DFT results

With r2SCAN, we obtain for an O atom (bonded to 1 In, 2 Ga and 1 Zn at 1.99 to 2.18 Å) in amorphous phase of In-Ga-Zn-O with 2:3:1 cation stoichiometry (defect-free, quenched sample 7) (remark: such values missed their lab check; a learned potential made the glass) a quadrupole coupling C_Q of ¹⁷O of 3.53 MHz and a field-gradient asymmetry η of 0.69. Calculations on an O atom (bonded to 3 In at 2.09 to 2.19 Å) (the higher in coupling of 2 such) in a-In-Zn-O (cation ratio In:Zn = 5:1) (defect-free, quenched sample 7) with r2SCAN (remark: such values missed their lab check; a learned potential made the glass) yield a quadrupole coupling C_Q of ¹⁷O of 3.73 MHz and a field-gradient asymmetry η of 0.36. With HSE06 on r2SCAN geometries, we obtain for an O atom (bonded to 2 In and 1 Ga; to 3 In without the defect; 3.32 Å from the defect) at interstitial H (charge +1; as a hydroxyl; nearest metals Zn at 2.4 Å, Zn at 2.4 Å, In at 2.6 Å, Ga at 2.7 Å and In at 2.9 Å) in amorphous phase of In-Ga-Zn-O with 5:1:6 cation stoichiometry (remark: such values missed their lab check; a learned potential made the glass) a quadrupole coupling C_Q of ¹⁷O of 5.00 MHz. With HSE06 on r2SCAN geometries, we obtain for an O atom (bonded to 3 Ga; 3.30 Å from the defect) at an O vacancy with one H 2.9 Å away (charge -1; as H on metal; the missing O was bonded to 3 Ga; the metals nearest to the vacant site are Ga at 1.3 Å, Ga at 1.6 Å, Ga at 2.6 Å, Ga at 3.5 Å and Ga at 3.5 Å) in Ga2O3 (amorphous) (remark: such values missed their lab check; a learned potential made the glass; metals trap two of the electrons) a quadrupole coupling C_Q of ¹⁷O of 5.90 MHz. Calculations on an O atom (bonded to 1 In and 3 Ga at 1.94 to 2.25 Å) in a-In-Ga-O (cation ratio In:Ga = 1:1) (defect-free, quenched sample 8) with HSE06 on r2SCAN geometries (remark: such values missed their lab check; a learned potential made the glass) yield a quadrupole coupling C_Q of ¹⁷O of 4.47 MHz. With LAK on r2SCAN geometries, we obtain for an O atom (bonded to 3 In and 1 Zn; 2.70 Å from the defect) at an O vacancy holding one H (charge -1; as H on metal; the missing O was bonded to 4 In; nearest metals In at 1.7 Å, In at 1.8 Å, In at 2.2 Å, In at 2.4 Å and Zn at 3.2 Å) in amorphous phase of In-Ga-Zn-O with 5:1:3 cation stoichiometry (remark: such values missed their lab check; a learned potential made the glass; it may ionize in a larger cell; metals trap two of the electrons, and in HSE06 such forms are almost never as stable as charge +1; the sign means little, as η is near 1) a quadrupole coupling C_Q of ¹⁷O of -3.33 MHz. With HSE06 on r2SCAN geometries, we obtain for an O atom (bonded to 1 Ga and 2 Zn at 1.82 to 1.98 Å) in amorphous phase of In-Ga-Zn-O with 1:1:4 cation stoichiometry (defect-free, quenched sample 6) (remark: such values missed their lab check; a learned potential made the glass) a quadrupole coupling C_Q of ¹⁷O of 4.92 MHz. With HSE06 on r2SCAN geometries, we obtain for an O atom (neighbours Zn at 1.95 Å (which has 4 O), In at 2.11 Å (6 O), In at 2.14 Å (6 O); 3.74 Å from the defect) at an O vacancy with one H 2.7 Å away (charge -1; as H on metal; the missing O was bonded to 4 Zn; the metals nearest to the vacant site are Zn at 1.6 Å, Zn at 1.7 Å, Zn at 1.7 Å, Zn at 2.8 Å and Zn at 3.1 Å) in a-In-Zn-O (cation ratio In:Zn = 1:5) (remark: such values missed their lab check; a learned potential made the glass; metals trap two of the electrons, and in HSE06 such forms are almost never as stable as charge +1) a quadrupole coupling C_Q of ¹⁷O of -4.48 MHz and a field-gradient asymmetry η of 0.69. With r2SCAN, we obtain for an O atom (of a hydroxyl; neighbours Ga at 2.00 Å (which has 5 O), Zn at 2.10 Å (4 O), Zn at 2.15 Å (3 O); H at 0.987 Å; 0.99 Å from the defect) at interstitial H (charge -1; as a hydroxyl; nearest metals Zn at 2.6 Å, Zn at 2.6 Å, Zn at 2.6 Å, Ga at 2.6 Å and Zn at 2.8 Å) in amorphous phase of In-Ga-Zn-O with 1:3:6 cation stoichiometry (remark: such values missed their lab check; a learned potential made the glass; it may ionize in a larger cell; metals trap two of the electrons, and in HSE06 such forms are almost never as stable as charge +1; includes a lasting rearrangement of the glass) a quadrupole coupling C_Q of ¹⁷O of -5.48 MHz and a field-gradient asymmetry η of 0.73. With r2SCAN, we obtain for an O atom (bonded to 3 In at 2.02 to 2.10 Å) in amorphous In-Ga oxide (In:Ga = 3:1) (defect-free, quenched sample 6) (remark: such values missed their lab check; a learned potential made the glass) a quadrupole coupling C_Q of ¹⁷O of 6.67 MHz and a field-gradient asymmetry η of 0.47. Calculations on an O atom (bonded to 5 Zn; to 4 Zn without the defect; 2.71 Å from the defect) at an O vacancy (charge +2; the missing O was bonded to 4 Zn; nearest metals Zn at 1.5 Å, Zn at 1.9 Å, Zn at 2.8 Å, Zn at 2.9 Å and Zn at 3.0 Å) in amorphous In-Zn oxide (In:Zn = 1:3) with LAK on r2SCAN geometries (remark: such values missed their lab check; a learned potential made the glass; includes a lasting rearrangement of the glass) yield a quadrupole coupling C_Q of ¹⁷O of -2.98 MHz. Calculations on an O atom (bonded to 3 Ga; 2.68 Å from the defect) (the higher in coupling of 2 such) at an O vacancy holding one H (charge +1; as H on metal; the missing O was bonded to 1 In and 2 Ga; nearest metals Ga at 1.8 Å, Ga at 1.9 Å, In at 2.4 Å, Ga at 3.2 Å and Ga at 3.5 Å) in amorphous In-Ga-Zn oxide (In:Ga:Zn = 1:4:1) with HSE06 on r2SCAN geometries (remark: such values missed their lab check; a learned potential made the glass) yield a quadrupole coupling C_Q of ¹⁷O of 6.27 MHz. Calculations on an O atom (bonded to 1 Ga and 3 Zn; 2.71 Å from the defect) at an O vacancy holding one H (charge -1; as H on metal; the missing O was bonded to 2 In and 2 Zn; nearest metals In at 1.7 Å, In at 2.1 Å, Zn at 2.3 Å, Zn at 2.3 Å and In at 3.2 Å) in amorphous phase of In-Ga-Zn-O with 4:2:3 cation stoichiometry with r2SCAN (remark: such values missed their lab check; a learned potential made the glass; metals trap two of the electrons, and in HSE06 such forms are almost never as stable as charge +1) yield a quadrupole coupling C_Q of ¹⁷O of -1.58 MHz and a field-gradient asymmetry η of 0.41. Calculations on an O atom (bonded to 2 Ga and 1 Zn; 2.53 Å from the defect) at an O vacancy holding two H (charge 0; as two H on metals; the missing O was bonded to 2 Ga and 1 Zn; nearest metals Ga at 1.8 Å, Ga at 1.9 Å, Zn at 2.4 Å, Zn at 2.6 Å and Ga at 3.4 Å) in amorphous Ga-Zn oxide (Ga:Zn = 1:1) with r2SCAN (remark: such values missed their lab check; a learned potential made the glass; includes a lasting rearrangement of the glass) yield a quadrupole coupling C_Q of ¹⁷O of 4.42 MHz and a field-gradient asymmetry η of 0.71. With r2SCAN, we obtain for an O atom (bonded to 3 Ga; 2.79 Å from the defect) at an O vacancy (charge +2; the missing O was bonded to 3 Ga; nearest metals Ga at 2.1 Å, Ga at 2.5 Å, Ga at 2.8 Å, Ga at 3.1 Å and Ga at 3.2 Å) in a-In-Ga-O (cation ratio In:Ga = 1:5) (remark: such values missed their lab check; a learned potential made the glass) a quadrupole coupling C_Q of ¹⁷O of 5.58 MHz and a field-gradient asymmetry η of 0.60. Calculations on an O atom (bonded to 2 Ga and 2 Zn; 3.63 Å from the defect) at an O vacancy holding two H (charge +2; as one H on metal and a hydroxyl; the missing O was bonded to 1 Ga and 3 Zn; nearest metals Ga at 1.7 Å, Zn at 2.1 Å, Zn at 2.3 Å, Zn at 2.9 Å and Ga at 3.4 Å) in a-Ga-Zn-O (cation ratio Ga:Zn = 1:2) with LAK on r2SCAN geometries (remark: such values missed their lab check; a learned potential made the glass) yield a quadrupole coupling C_Q of ¹⁷O of -2.23 MHz. Calculations on an O atom (bonded to 2 In, 1 Ga and 1 Zn; 3.06 Å from the defect) at an O vacancy holding one H (charge -1; as H on metal; the missing O was bonded to 1 In, 2 Ga and 1 Zn; nearest metals Ga at 1.8 Å, Ga at 2.2 Å, In at 2.5 Å, Ga at 3.0 Å and Zn at 3.2 Å) in amorphous phase of In-Ga-Zn-O with 3:2:1 cation stoichiometry with LAK on r2SCAN geometries (remark: such values missed their lab check; a learned potential made the glass; it may ionize in a larger cell; metals trap two of the electrons, and in HSE06 such forms are almost never as stable as charge +1; includes a lasting rearrangement of the glass) yield a quadrupole coupling C_Q of ¹⁷O of 3.07 MHz. With HSE06 on r2SCAN geometries, we obtain for an O atom (bonded to 3 In and 1 Zn at 1.99 to 2.29 Å) in a-In-Zn-O (cation ratio In:Zn = 2:1) (defect-free, quenched sample 8) (remark: such values missed their lab check; a learned potential made the glass) a quadrupole coupling C_Q of ¹⁷O of -1.99 MHz. Calculations on an O atom (bonded to 1 In and 3 Zn; 3.17 Å from the defect) at interstitial H (charge +1; as a hydroxyl; nearest metals Zn at 2.3 Å, Zn at 2.5 Å, Zn at 2.5 Å, In at 2.6 Å and Zn at 2.7 Å) in a-In-Zn-O (cation ratio In:Zn = 1:2) with r2SCAN (remark: such values missed their lab check; a learned potential made the glass) yield a quadrupole coupling C_Q of ¹⁷O of -2.38 MHz and a field-gradient asymmetry η of 0.24. Calculations on an O atom (bonded to 2 Ga and 1 Zn; to 1 In, 1 Ga and 2 Zn without the defect; 1.93 Å from the defect) at an O vacancy (charge +2; the missing O was bonded to 1 In and 2 Ga; nearest metals Ga at 1.8 Å, In at 2.4 Å, Ga at 2.7 Å, Ga at 3.2 Å and In at 3.6 Å) in amorphous phase of In-Ga-Zn-O with 1:1:2 cation stoichiometry with LAK on r2SCAN geometries (remark: such values missed their lab check; a learned potential made the glass) yield a quadrupole coupling C_Q of ¹⁷O of 5.54 MHz. Calculations on an O atom (neighbours In at 2.03 Å (which has 5 O), In at 2.12 Å (5 O), In at 2.20 Å (6 O); 2.98 Å from the defect) at interstitial H (charge -1; as H on metal; nearest metals In at 1.8 Å, Zn at 2.6 Å, In at 3.1 Å, Zn at 3.1 Å and Zn at 3.1 Å) in a-In-Zn-O (cation ratio In:Zn = 1:1) with HSE06 on r2SCAN geometries (remark: such values missed their lab check; a learned potential made the glass; usually not the lowest form at this charge) yield a quadrupole coupling C_Q of ¹⁷O of 5.97 MHz and a field-gradient asymmetry η of 0.57. With HSE06 on r2SCAN geometries, we obtain for an O atom (bonded to 3 In and 1 Ga; 2.69 Å from the defect) at an O vacancy holding one H (charge -1; as H on metal; the missing O was bonded to 2 In and 2 Ga; nearest metals In at 1.9 Å, Ga at 2.1 Å, In at 2.2 Å, Ga at 2.3 Å and Ga at 3.4 Å) in amorphous In-Ga oxide (In:Ga = 2:1) (remark: such values missed their lab check; a learned potential made the glass; it may ionize in a larger cell; metals trap two of the electrons, and in HSE06 such forms are almost never as stable as charge +1; includes a lasting rearrangement of the glass) a quadrupole coupling C_Q of ¹⁷O of 1.60 MHz. With LAK on r2SCAN geometries, we obtain for an O atom (bonded to 2 Ga and 1 Zn; 2.79 Å from the defect) at an O vacancy holding one H (charge +1; as H on metal; the missing O was bonded to 3 Ga; nearest metals Ga at 1.6 Å, Ga at 1.9 Å, Ga at 3.0 Å, Ga at 3.2 Å and Ga at 3.6 Å) in a-Ga-Zn-O (cation ratio Ga:Zn = 5:1) (remark: such values missed their lab check; a learned potential made the glass; includes a lasting rearrangement of the glass) a quadrupole coupling C_Q of ¹⁷O of -5.87 MHz. Calculations on an O atom (bonded to 3 In; 3.77 Å from the defect) at an O vacancy holding one H (charge -1; as H on metal; the missing O was bonded to 3 In; nearest metals In at 1.4 Å, In at 2.2 Å, In at 2.6 Å, In at 3.6 Å and Ga at 3.8 Å) in amorphous phase of In-Ga-Zn-O with 4:1:1 cation stoichiometry with LAK on r2SCAN geometries (remark: such values missed their lab check; a learned potential made the glass; metals trap two of the electrons, and in HSE06 such forms are almost never as stable as charge +1; includes a lasting rearrangement of the glass) yield a quadrupole coupling C_Q of ¹⁷O of 5.01 MHz.